First-principles data

| Compound | Space group | Functional | Result | experimental value |
|---|---|---|---|---|
| CoSrO₃ | P4/mbm | r²SCAN | density 5.72 g/cm³; cohesive energy 4.96 eV/atom; states at Fermi level 0.27 per eV per atom | CoSrO3 (perovskite, Pm-3m): density 5.605 g/cm³ (from unit-cell volume) |
| LuYCl6 | C2 | GGA-PBE | density 2.81 g/cm³; energy above competing phases 0 meV/atom; cohesive energy 4.44 eV/atom | - |